DFT results

We ran RS-DDH on SrAg₆F₈ (space group R3̄) (+3% uniaxial strain along [1-100]) and found that its computed minimum direct band gap is 3.451 eV.

We ran PET-OMat-S (machine-learned potential) on TaNbV₄ (space group F4̄3m) and found that its formation energy per atom is -0.09 eV per atom.

When B₃GaAs₄ (space group P3m1) is calculated with r²SCAN, the lowest optical-branch frequency at the BZ center (negative for an imaginary mode) is 69.22 cm-1.

We ran r²SCANh on AgBO₂ (space group C2/c) (remark: doubtful: it includes the strain energy of another functional's geometry) and found that its energy relative to the C2/m phase is -3.21 meV/atom.

We ran r²SCAN on ZrTi2GeO8 (space group Pmmm) and found that its average nearest-neighbor distance around Ti (CN = 6) is 1.971 Å.

We ran r²SCAN+D3(BJ) on RbGaSbH (space group P3m1) and found that its computed minimum direct band gap is 1.123 eV.

When Cs₂SrMg₂S₄ (space group C2/m) (+1.6% biaxial strain in the (001) plane) is calculated with TASK, the computed minimum direct band gap is 4.926 eV.

We ran mBEEF on TaW3N4 (space group Amm2) and found that its near-Fermi-level density of states (DOS, window half-width ≈ 0.2 eV) is 0.442 states/eV per atom.

When PbS₂ (space group P6₃mc) is calculated with r²SCAN+D3(BJ), the average volume per atom is 24.2 Å^3/atom.

When Mg3CdO4 (space group Pmm2) is calculated with MACE-MPA-0 (machine-learned potential), the average volume per atom is 12.6 Å^3/atom.

When Li₂MgZnAs₂ (space group P4̄m2) is calculated with rev-vdW-DF2, the formation energy per atom is -0.63 eV per atom.

We ran r²SCAN+D3(BJ) on LiIrSe2 (space group R-3m) (on the lattice of LiIrS2) (remark: doubtful) and found that its εs is 18.6.

We ran PBEsol on MgPb2Sn2Te5 (space group Imm2) and found that its average volume per atom is 31.1 Å^3/atom.

We ran rev-vdW-DF2 on Y₃Au₂Si (space group P4/mmm) (on the lattice of Y3Au2Ga) and found that its near-Fermi-level density of states (DOS, window half-width ≈ 0.2 eV) is 0.713 states/eV per atom.

We ran MACE-MPA-0 (machine-learned potential) on Ca₃AlAsO₃ (space group P6₃/mmc) and found that its formation energy per atom is -2.33 eV per atom.

When Hf₂MnFeRu₄ (space group I4/mmm) is calculated with PBEsol, the bulk modulus is 218 GPa.

We ran PBEsol on LiGaSeS (space group I2₁2₁2₁) (+0.75% biaxial strain in the (001) plane) and found that its strain energy Es is 0.291 meV/atom and its average in-plane stress (σxx + σyy)/2 (tensile > 0) is 0.290 GPa.

When Ca₃MgO (space group Pm3̄m) is calculated with r²SCAN (remark: without LO-TO splitting), the highest optical phonon frequency at Γ is 262 cm-1.

When Hf2N2S (space group Immm) is calculated with r²SCAN, the average volume per atom is 16.4 Å^3/atom.

When Ta₄W₄TiRu (space group P1̄) is calculated with PBEsol, the average volume per atom is 16.1 Å^3/atom.

We ran AM05 on Ti₃Ru₂Ga (space group P4/mmm) and found that its near-Fermi-level density of states (DOS, window half-width ≈ 0.2 eV) is 0.667 states/eV per atom.

We ran PET-OMAD-S (machine-learned potential) on Sc3Y2N5 (space group I4/mmm) and found that its polycrystalline shear modulus in the Voigt-Reuss-Hill approximation is 140.5 GPa, its Young's modulus (Voigt–Reuss–Hill average) is 334.3 GPa, its elastic constant C11 is 364.2 GPa, its elastic constant C12 is 91.82 GPa, its elastic constant C13 is 82.74 GPa and its elastic constant C33 is 372.7 GPa.

We ran PBEsol on TiGeSi (space group Cmmm) (on the lattice of WGeSi) and found that its λe-ph is 0.681 and its average distance an electron travels between collisions at room temperature is 3.510 nm.

When ScWN₃ (space group Pm) is calculated with PBEsol, the mean bond length between the Sc site and its 6 nearest neighbours is 2.192 Å.